Simulation summary

Within PBEsol, PbZnLiNaSe$_{4}$ in Pc, #7 is found to have an orientationally averaged effective hole mass (harmonic average) of 0.415 m0, a Voigt–Reuss–Hill shear modulus of 8.98 GPa, a Young's modulus (Voigt–Reuss–Hill average) of 24.47 GPa, a Hill-averaged Poisson ratio of 0.363 and a polycrystalline longitudinal sound velocity of 2.984 km s⁻¹.